Simulation summary

With r²SCAN+rVV10, we obtain for CoHPO3·H2O in Pca2_1, No. 29 a theoretical density of 2.98 g/cm³, an energy relative to competing phases of 52 meV/atom and an E_coh per atom of 4.42 eV per atom.

Calculations on a CaFe2O4-type strontium indate(001) slab with the study of adsorption in HSE06 (starting from r²SCAN+rVV10's structures) yield a HSE06 adsorption energy of CO of -0.26 eV.